Calculated properties

formula, space group, method, remark, result
rhombohedral In1 Se16 Sm7 Tl8, #166, r²SCAN+rVV10, -, formation energy -1.46 eV/atom
Rb2SrCl4, I-42d, HSE06 hybrid DFT, -, calculated least direct gap 6.29 eV
LaNi2P2, I4/mmm, r2SCAN meta-GGA, -, density 6.60 g/cm³; energy above competing phases 14 meV/atom; cohesive energy 5.06 eV/atom; states at Fermi level 0.61 per eV per atom
rhombohedral Cs1 La1 Se2, #166, r²SCAN+rVV10, -, density 4.99 g/cm³; energy above competing phases -126 meV/atom; cohesive energy 4.70 eV/atom
AuTl, P4/nmm, r2SCAN meta-GGA, -, formation energy 0.01 eV/atom
Ni2ZnGe2, P-3m1, r2SCAN meta-GGA, -, formation energy -0.20 eV/atom
tetragonal Ba1 P2 Re1 Ru1, #119, DFT (PBE), -, net magnetic moment 0.00 μB/atom
(001) tetragonal Bi2 Ca4 O1 surface, #139, r²SCAN+rVV10, -, semilocal electron affinity 2.77 eV; semilocal ionisation energy 3.92 eV
"SiGe3 on SiGe at +2.2% strain, with Ga–Sb pairs", -, PBE, positive if it keeps its carrier in the second material, valence band offset 0.438 eV; conduction band offset -0.386 eV
Pt/Rh(111) at +2% strain, -, PBE, -, d-band centre -2.51 eV; lowest exchange energy with the second layer 0.30 eV; height of OH above the scaling line 0.13 eV; overpotential of oxygen reduction 0.640 V; overpotential of hydrogen evolution 0.16 V
"layer of Pt3Sn on the (111) face of platinum (strain −0.7%, temperature 100 °C)", -, RPBE energies in a Boltzmann average over cells with 0 to 3 CO, -, CO coverage 0.25 ML
(001) tetragonal Ac1 Ge1 Tc1 surface, #129, r²SCAN+rVV10, -, work function 2.29 eV
rhombohedral N3 Pr1 W1, #161, r2SCAN meta-GGA, -, formation energy -1.15 eV/atom
La2RuPt, Pm-3m, r2SCAN meta-GGA, -, formation energy -0.63 eV/atom
LaNiSnGe2, I4mm, r2SCAN meta-GGA, -, formation energy -0.55 eV/atom
rhombohedral K3 La4 Na3 O9, #160, DFT-LDA, -, density 4.77 g/cm³